[PBEsol on HSE06 geometries] anatase TiO2 in I41/amd, F on O's site next to Y on Ti's site, charge +1, spin 1/2, about C2v symmetry, nucleus: O with 2 Ti at 2.13 to 2.14 Å and 1 Y at 2.33 Å, with the most spin (remark: a lower, rearranged state exists): isotropic hyperfine parameter a for ¹⁷O = -26.4 MHz, electron–nuclear dipolar coupling constant T for ¹⁷O (A∥ = A_iso + 2T) = -103 MHz, electric quadrupole interaction constant eQV_zz/h of O-17 = -10.9 MHz, net spin within the atom's Voronoi cell = 0.715 electrons
[DD-PBE0 on HSE06 geometries] ZrHfO4 in #7, W-N pair (W(Hf)–N(O)), polar orthorhombic phase, Hf and Zr in alternate (001) planes, charge 0, spin 1/2, on the O site with 2 Hf and 1 Zr at a mean 2.11 Å, about C1 symmetry, nucleus: O with 1 W at 2.01 Å, 1 Hf at 2.05 Å and 1 Zr at 2.19 Å, 2.01 Å from the atom with the most spin: isotropic hyperfine parameter a for ¹⁷O = 1.99 MHz, electron–nuclear dipolar coupling constant T for ¹⁷O (A∥ = A_iso + 2T) = -4.81 MHz, net spin within the atom's Voronoi cell = 0.043 electrons
[HSE06] MgO, vacancy-Sc pair (V(Mg)–Sc(Mg)), charge +1, spin 1, about C2v symmetry, nucleus: O with 5 Mg at 2.12 to 2.23 Å, with the most spin, mean of 2 alike (remark: HSE06, which gave the structure, may spread the hole too far): isotropic hyperfine parameter a for ¹⁷O = -22.9 MHz, electron–nuclear dipolar coupling constant T for ¹⁷O (A∥ = A_iso + 2T) = -56.2 MHz, electric quadrupole interaction constant eQV_zz/h of O-17 = -14.1 MHz, EFG asymmetry parameter η = 0.02, net spin within the atom's Voronoi cell = 0.760 electrons, net s-electron spin within the atom's projector augmented-wave sphere = 0.011 electrons
[DD-PBE0 on HSE06 geometries] monoclinic ZrO2 in P21/c, Y on Zr's site, charge +1, spin 1, about C1 symmetry, nucleus: O with 2 Zr at 2.12 to 2.14 Å, 1 O at 2.26 Å and 1 Y at 2.26 Å, 2.65 Å from the atom with the most spin (remark: a lower, rearranged state exists): isotropic hyperfine parameter a for ¹⁷O = -30.7 MHz, electron–nuclear dipolar coupling constant T for ¹⁷O (A∥ = A_iso + 2T) = -36.4 MHz, electric quadrupole interaction constant eQV_zz/h of O-17 = -8.36 MHz, net spin within the atom's Voronoi cell = 0.466 electrons